First-principles data

P4mm PbTiO3(001) ferroelectric capacitor with SrO-terminated SrRuO3(001) top and bottom electrodes in short circuit, 17 cation planes thick, ending in TiO2, cubic perovskite SrRuO3 strained to fit the film, abrupt single-domain model, at the interface that the polarization points away from
functional: r²SCAN+rVV10
remark: not checked against measurements
density of atomic contacts across the interface between film-side Ti and electrode-side O: 6.6 per nm²
minimum Ti(film)–O(electrode) interatomic distance d_min: 2.11 angstrom
average length of interfacial contacts between Ti atoms of the film and O atoms of the electrode: 2.11 angstrom
density of atomic contacts across the interface between film-side O and electrode-side Sr: 26.6 per nm²
minimum O(film)–Sr(electrode) interatomic distance d_min: 2.62 angstrom
average length of interfacial contacts between O atoms of the film and Sr atoms of the electrode: 2.62 angstrom